Simulation summary

AlRh3 in Pmmn, on the lattice of Cu3Al / DFT (r2SCAN) / mean density of states in a window of roughly ±0.2 eV centred on EF 0.704 states/eV per atom
Co3Pt2PdNi2 in Pmmm / DFT (r2SCAN) / mean density of states in a window of roughly ±0.2 eV centred on EF 0.794 states/eV per atom / DOS spin polarization near EF -63.97 % / maximum local spin moment 2.097 μ_B
Pt4Ni4Ga in I4/mmm / DFT (r2SCAN) / mean density of states in a window of roughly ±0.2 eV centred on EF 0.717 states/eV per atom / DOS spin polarization near EF -54.15 % / Hill-averaged shear modulus GH 91.35 GPa / Young's modulus (Voigt–Reuss–Hill average) 241.6 GPa / elastic constant C11 366.0 GPa / elastic constant C12 133.8 GPa
Hf2Ni3Si4 in P-3m1 / SCAN / mean density of states in a window of roughly ±0.2 eV centred on EF 0.327 states/eV per atom